DFT results

- Al₃GaP₂Sb₂ [Cm]: DD-PBE0 calculated band gap 1.0 eV